DFT results

hydroxyl-covered wurtzite ZnO(0001) (bridging OH coverage 5.6 nm⁻²), reaction O-H* + Hf(NEtMe)4 → O-Hf(NEtMe)3* + HNEtMe (Hf(NEtMe)4 = tetrakis(ethylmethylamido)hafnium), 1.08 nm² surface unit cell; r²SCAN+rVV10 (remark: other bonds change too; the polar slab has an unscreened field); length of the Hf-O bond created by the reaction, measured in the product 1.88 Å
w-CoO(0001) with a bridging OH density of 5.7 × 10¹⁴ cm⁻² (Co native oxide model), reaction O-H* + HfCp(NMe2)3 → O-Hf(C5H5)(NMe2)2* + HNMe2 (HfCp(NMe2)3 = (cyclopentadienyl)tris(dimethylamido)hafnium), 1.40 nm² surface unit cell; r²SCAN+rVV10; length of the Hf-O bond created by the reaction, measured in the product 1.90 Å
dried amorphous SiO2, with strained, exposed Si and 1.4 free OH per nm², reaction O-H* + Hf(MeCp)2Me(OMe) → O-Hf(MeCp)2(OMe)* + CH4 (Hf(MeCp)2Me(OMe) = methoxo(methyl)bis(methylcyclopentadienyl)hafnium), 1.45 nm² cell; r²SCAN+rVV10 (remark: one patch of a glass that a learned potential made; the slab has a lower form); length of the Hf-O bond created by the reaction, measured in the product 2.01 Å
amorphous Si2N2O with 1.7 NH2, 3.4 OH and 3.4 NH per nm², reaction O-H* + Hf(OtBu)4 → O-Hf(OtBu)3* + tBuOH (Hf(OtBu)4 = tetrakis(tert-butoxo)hafnium), 1.18 nm² cell; r²SCAN+rVV10 (remark: its edge-sharing tetrahedra may be unusually reactive; one patch of a glass that a learned potential made; the slab has a lower form); length of the Hf-O bond created by the reaction, measured in the product 1.95 Å
rutile SnO2(110) with 4.7 nm⁻² terminal OH and 4.7 nm⁻² bridging OH, reaction O-H* + HfCl4 → O-HfCl3* + HCl, 1.29 nm² surface unit cell; r²SCAN+rVV10 (remark: sensitive to the slab's thickness); length of the Hf-O bond created by the reaction, measured in the product 1.89 Å
OH-terminated amorphous InGaZnO4 (6.9 OH nm⁻²), reaction O-H* + Hf(MeCp)2Me(OMe) → O-Hf(MeCp)2Me* + MeOH (Hf(MeCp)2Me(OMe) = methoxo(methyl)bis(methylcyclopentadienyl)hafnium), 1.16 nm² surface unit cell; r²SCAN+rVV10 (remark: one patch of a glass that a learned potential made; the slab has a lower form); length of the Hf-O bond created by the reaction, measured in the product 1.93 Å